Simulation summary

C6H8Be2F6N4 (C2/c) by r2SCAN+rVV10 → nearest neighbours (N–H) 1.03 Å, nearest neighbours (C–H) 1.08 Å, nearest neighbours (C–C) 1.40 Å, nearest neighbours (Be–F) 1.52 Å
Na2ZnC2O6 (R-3) by DFT-r2SCAN → nearest neighbours (C–O) 1.29 Å, nearest neighbours (Zn–O) 2.10 Å, nearest neighbours (Na–O) 2.30 Å
ZnIrSc (P-62m) by DFT-r2SCAN → nearest neighbours (Ir–Zn) 2.60 Å, nearest neighbours (Sc–Ir) 2.78 Å
Sc4PtCu2Ag (R-3m) by DFT-r2SCAN → nearest neighbours (Sc–Pt) 2.78 Å, nearest neighbours (Sc–Cu) 2.80 Å, nearest neighbours (Sc–Ag) 2.88 Å
HfAc2Cs2Se6 (C2/m) by r2SCAN+rVV10 → nearest neighbours (Hf–Se) 2.71 Å, nearest neighbours (Ac–Se) 3.09 Å, nearest neighbours (Cs–Se) 3.58 Å
C13H13BrN2O4 (P-1) by r2SCAN+rVV10 → nearest neighbours (H–O) 0.98 Å, nearest neighbours (C–H) 1.08 Å, nearest neighbours (O–N) 1.23 Å, nearest neighbours (C–N) 1.29 Å, nearest neighbours (C–C) 1.35 Å, nearest neighbours (C–Br) 1.91 Å
ZrNi (Pmma) by DFT-r2SCAN → nearest neighbours (Zr–Ni) 2.67 Å
Ga12InAg6 (R-3m) by DFT-r2SCAN → nearest neighbours (Ga–Ga) 2.69 Å, nearest neighbours (Ag–Ga) 2.73 Å, nearest neighbours (In–Ga) 2.78 Å